Computed values

r²SCAN+rVV10 predicts that a P-for-Se substitution (site 2 of 5) in Pt5SSe5Te4 [P3m1] (site fraction 1/15) has a substitution energy of 0.22 eV.

MACE-MPA-0 (machine-learned potential) gives a Cu-for-Ni substitution (4-fold site) in Y2IrNi3Ga4 [C222] (site fraction 1/9) a substitution energy of 0.49 eV.

LDA predicts that Al substituting for Hg (site 2 of 2) in CdHg4Te5 [Cm] (1 in 12) (remark: doubtful) has a substitution energy of -0.08 eV.

r2SCAN predicts that a Li-for-Si substitution (site 1 of 2) in coesite (SiO2) [C2/c] (site fraction 1/8) has a substitution energy of 10.26 eV.

MACE-MPA-0 (machine-learned potential) gives Pt substituting for Fe in L12 FePd3 [Pm-3m] (1 in 8) a substitution energy of 0.24 eV.

AM05 gives Se substituting for Sb (site 1 of 3) in Al6P2AsSb3 [P3m1] (1 in 12) (remark: doubtful: it includes the strain energy of another functional's geometry) a substitution energy of -0.68 eV.

TM gives Pb substituting for Al (site 2 of 3) in Ga5Al3As8 [R3m] (1 in 9) (remark: doubtful: it includes the strain energy of another functional's geometry) a substitution energy of 2.17 eV.

HSE06 predicts that a La-for-Th substitution in Th2Al2C3 [Pnnm] (site fraction 1/8) (remark: doubtful: it includes the strain energy of another functional's geometry) has a substitution energy of 1.17 eV.

r²SCAN+SOC gives an Y-for-Sc substitution (next to 12 Al, 1 Hf and 3 Sc) in Sc3HfAl8 [R3m] (site fraction 1/12) (remark: doubtful: it includes the strain energy of another functional's geometry) a substitution energy of -0.02 eV.

vdW-DF3-opt1 gives a Cd-for-Al substitution in In2Al [C2/c] (site fraction 1/8) (remark: doubtful: it includes the strain energy of another functional's geometry) a substitution energy of -0.02 eV.

r2SCAN predicts that a vanadium-for-Ru substitution in WC-type RuB (site fraction 1/18) has a substitution energy of 0.77 eV.

r2SCAN predicts that a Cl-for-F substitution (site 1 of 3) in NiBiF5 [C2/c] (site fraction 1/20) (remark: not the ground state) has a substitution energy of 2.25 eV.

r2SCAN gives a Fe-for-Ni substitution (8-fold site) in Ni5Si3 [P63/mcm] (site fraction 1/20) a substitution energy of 0.68 eV.

r²SCAN+rVV10 gives an Y-for-Zr substitution in ZrGeSSe3 [Cmc21] (site fraction 1/6) a substitution energy of 0.06 eV.

SevenNet-l3i5 (machine-learned potential) predicts that an Al-for-Sn substitution (2-fold site) in Sn2InSbSe5 [P21] (site fraction 1/8) (remark: doubtful: it includes the strain energy of another functional's geometry) has a substitution energy of -0.50 eV.

PBEsol gives a Mg-for-Ti substitution (site 2 of 2) in Ta5Ti3C8 [C222] (site fraction 1/6) a substitution energy of 3.06 eV.

r²SCAN-L gives a P-for-S substitution in CdHg2S2Se [Cmc21] (site fraction 1/12) (remark: doubtful: it includes the strain energy of another functional's geometry) a substitution energy of 1.68 eV.

PBEsol gives Ir substituting for Ta in B-Ta2O5 [C2/c] (1 in 8) a substitution energy of 8.56 eV.

r²SCAN+rVV10 gives an In-for-Ag substitution in LaPt4Ag [F-43m] (site fraction 1/8) a substitution energy of -0.93 eV.

HSE06 gives a Sb-for-S substitution (site 1 of 2) in GaAlS3 [R32] (site fraction 1/24) a substitution energy of 3.23 eV.

HSE06 predicts that a Ga-for-Al substitution in Sc3Pt2Al [C2/m] (site fraction 1/6) has a substitution energy of -0.23 eV.

HSE06 gives a Pd-for-Ni substitution (site 2 of 2) in Ni6InSn [P-6m2] (site fraction 1/18) (remark: doubtful: it includes the strain energy of another functional's geometry) a substitution energy of -0.49 eV.

PET-OMAD-S (machine-learned potential) predicts that Al substituting for Ti in rock-salt TiN [Fm-3m] (1 in 16) has a substitution energy of 1.65 eV.

PET-MAD-S 1.6 (machine-learned potential) gives an I-for-Te substitution in Ga4SnSb2Te [I-42m] (site fraction 1/4) a substitution energy of 0.75 eV.

HSE06 predicts that an In-for-Ge substitution in spinel Mg2GeO4 (site fraction 1/8) (remark: doubtful: it includes the strain energy of another functional's geometry) has a substitution energy of 4.35 eV.

PET-OMat-S (machine-learned potential) gives a Pt-for-Rh substitution in KRhTe2 [R-3m] (site fraction 1/7) a substitution energy of 0.14 eV.

r2SCAN gives a Ga-for-Sn substitution (site 2 of 2) in CuSn2Sb3 [Cc] (site fraction 1/12) a substitution energy of -0.39 eV.

BEEF-vdW predicts that a N-for-S substitution in Zr2PS2 [R-3m] (site fraction 1/14) (remark: doubtful: it includes the strain energy of another functional's geometry) has a substitution energy of 0.84 eV.

PBEsol gives an O-for-N substitution (site 1 of 3) in InAl5N3P3 [P3m1] (site fraction 1/12) a substitution energy of -1.73 eV.

PBEsol gives a Cl-for-Te substitution in Cu2CdSnSe2Te2 [Fmm2] (site fraction 1/8) a substitution energy of -0.49 eV.

PET-OMat-S (machine-learned potential) gives Cu substituting for Ni in Ir4Ni [R-3m] (1 in 7) a substitution energy of 0.17 eV.

PBEsol gives a Cu-for-Ir substitution (4-fold site) in Mg2MnIr5B2 [P4/mbm] (site fraction 1/20) (remark: not the ground state) a substitution energy of 1.06 eV.